Calculated properties

crystal  system  functional  remark  ¹⁷O C_Q magnitude (mean of 33 sites) [MHz]  lower end of the range of ¹⁷O C_Q magnitudes across 33 sites [MHz]  largest absolute ¹⁷O quadrupole coupling constant C_Q among 33 sites [MHz]  1σ variation over 33 sites in the unsigned ¹⁷O NMR quadrupolar coupling C_Q [MHz]  average absolute quadrupolar coupling constant C_Q of O-17, 3 sites bonded to 2 In, 1 Ga and 1 Zn [MHz]  size of the quadrupole coupling C_Q of ¹⁷O, mean over the 6 sites where it's bonded to 3 In [MHz]
a-In–Ga–Zn–O with cation ratio In:Ga:Zn = 10:1:1  O atom (of those within 4 Å) whose 1s level changes most at an O vacancy (charge +2)  LAK on r2SCAN geometries  such values missed their lab check; a learned potential made the glass; some sites aren't minima in HSE06; some sites include a lasting rearrangement of the glass  3.09  0.41  5.95  1.31  3.04  4.10